First-principles data

YPd2P2 (space group P4/nmm) was studied in r²SCAN, where its N_4d(E_F) of Y in states/(eV·Y atom) equals 0.30, its N_4d(E_F) of Pd in states/(eV·Pd atom) equals 0.22 and its N_3p(E_F) of P in states/(eV·P atom) equals 0.27.